## C3ClO3Tc (I-43m)
r2SCAN + SOC results
valence-band spin splitting Δ_v: 0.00 meV
split-off gap in the conduction band: 0.024 eV
spin-orbit-induced spin splitting in the conduction band: 0.00 meV

## Ca2HfTiAs4 (calcium hafnium titanium arsenide) (P2/m)
r2SCAN meta-GGA results
wavelength of the dip in reflectivity: 490 nm
reflectance at the local minimum of the reflection spectrum: 33 %